First-principles data

A 2D slab of C was studied in r2SCAN (remark: doubtful), where its work function equals 4.3 eV.
Within PBEsol0, monoclinic Ga2GeSiO7 (Cm, monoclinic) is found to have a calculated direct band gap of 4.973 eV.